Simulation summary

According to HISS, V_C close to the interface between nitrided SiO2 and the polar faces of 4H-SiC (5.8 Å into the 4H-SiC from interface 2, the C face, (000-1), of 4H-SiC against nitrided SiO2, at a site bonded to 4 Si) (remark: one site in one model; the same calculation in HSE06 missed its lab check) has a (+2/+1) charge transition level above the VBM of 4H-SiC of 1.87 eV, a (+1/0) charge transition level above the VBM of 4H-SiC of 2.00 eV and a (0/-2) charge transition level above the VBM of 4H-SiC of 3.21 eV.